Compound; Symmetry; Case; Method; Remark; Result
Mo₄S₃Se₃Te₂; #8; neutral V_S (site 3 of 3), 24-atom cell, from the pure elements; LDA; doubtful: it includes the strain energy of another functional's geometry; E_f 4.14 eV
LiYI₂Br₂; #10; -; HSE06+D3; -; cell volume per atom 34.6 A^3/atom